Calculated properties

LAK on r²SCAN+rVV10 geometries run on 2H-WS2 (P63/mmc) with V on 12.5% of the W sites (2.3×10²¹ cm⁻³), bulk layered crystal, periodic array of neutral dopants, at the undoped r2SCAN+rVV10 lattice, no spin-orbit coupling (remark: not checked against measurements) finished: valence-band shift ΔEv relative to the undoped crystal, aligned at the host cores = 0.248 eV, fraction of spectral weight preserved at the valence band edge = 91 %, V character of the VBM = 26 %, CBM shift upon doping, with host-core alignment = 0.099 eV, spectral weight retained by the conduction band edge = 97 %, V contribution to the conduction band minimum = 20 %
LAK on r²SCAN geometries run on heavily nitrogen-doped GaAs (F-43m, 1.4×10²¹ dopant atoms/cm³ on 6.25% of the arsenic sites), non-SOC calculation, ordered array of neutral impurities, host at its undoped r2SCAN lattice constants (remark: not checked against measurements) finished: valence-band shift ΔEv relative to the undoped crystal, aligned at the host cores = -0.071 eV, fraction of spectral weight preserved at the valence band edge = 90 %, N character of the VBM = 2.6 %, CBM shift upon doping, with host-core alignment = -0.816 eV, spectral weight retained by the conduction band edge = 70 %, N contribution to the conduction band minimum = 6.6 %
TASK on r²SCAN geometries run on SnO2 (P42/mnm) with P on 6.25% of the Sn sites (1.7×10²¹ cm⁻³), periodic array of neutral dopants, at the undoped r2SCAN lattice, no spin-orbit coupling (remark: not checked against measurements) finished: valence-band shift ΔEv relative to the undoped crystal, aligned at the host cores = 0.158 eV, fraction of spectral weight preserved at the valence band edge = 85 %, P character of the VBM = 0.0 %, CBM shift upon doping, with host-core alignment = -0.377 eV, spectral weight retained by the conduction band edge = 95 %, P contribution to the conduction band minimum = 4.1 %
HSE06 on r²SCAN geometries run on β-Ga2O3 (C2/m) with Sn on 4.17% of the Ga sites (1.6×10²¹ cm⁻³), periodic array of neutral dopants, site beside 6 O, at the undoped r2SCAN lattice, site symmetry m, no spin-orbit coupling (remark: not checked against measurements) finished: valence-band shift ΔEv relative to the undoped crystal, aligned at the host cores = -0.063 eV, fraction of spectral weight preserved at the valence band edge = 96 %, Sn character of the VBM = 0.1 %, CBM shift upon doping, with host-core alignment = -0.312 eV, spectral weight retained by the conduction band edge = 98 %, Sn contribution to the conduction band minimum = 5.7 %